Calculated properties

According to r²SCAN, an interstitial He atom (He_i) in Pd2ThO4 (space group I41/a, no. 88) has a binding energy of a single interstitial He atom of -2.11 eV, a volume change on inserting one He atom of 5.0 Å^3 and a change in total cell magnetisation on addition of one helium atom of 0.00 Bohr magnetons.

At the r²SCAN level, an interstitial He atom (He_i) in TaPd (space group P4/nmm, no. 129) (remark: in a cell of 16 atoms) shows a binding energy of a single interstitial He atom of -4.16 eV and a volume change on inserting one He atom of 9.1 Å^3.

At the r²SCAN level, an interstitial He atom (He_i) in Ti8C3N2 (space group C2/m, no. 12) shows a binding energy of a single interstitial He atom of -2.56 eV, a volume change on inserting one He atom of 4.7 Å^3 and a change in total cell magnetisation on addition of one helium atom of 0.00 Bohr magnetons.

At the r²SCAN level, an interstitial He atom (He_i) in Zr4InN2 (space group Cmcm, no. 63) shows a binding energy of a single interstitial He atom of -2.87 eV, a volume change on inserting one He atom of 6.2 Å^3 and a change in total cell magnetisation on addition of one helium atom of 0.00 Bohr magnetons.